## AlNiRhY2 (Imm2, No. 44)
mBEEF results
calculated band gap: 0.00 eV

## germanium (Ge) (P4_2/mnm, No. 136), (110) surface, d_slab = 9.2 Å, hydrogen termination
HSE06 results
calculated band gap: 2.16 eV

## Zr2InAl (Pmmm)
HSE03 results
calculated band gap: 0.00 eV

## Ba6PdSr2 (Fm-3m, No. 225)
HSE06 results
calculated band gap: 0.00 eV

## F4KMoNaO2 (P4/nmm, No. 129)
HSE06 results
calculated band gap: 3.43 eV

## N3WY (Ama2, No. 40)
HSE06 results
calculated band gap: 2.51 eV

## ordered MnSi0.5Ge0.5 (P2_1, No. 4)
HSE06 results
calculated band gap: 0.00 eV

## chromium dinitride (CrN2) (P-6m2, No. 187)
HSE06 results
calculated band gap: 0.51 eV